compound  theory  calculated smallest valence-to-conduction band gap at the same k-point [eV]
double perovskite MgLa2TiO6  LDA  3.300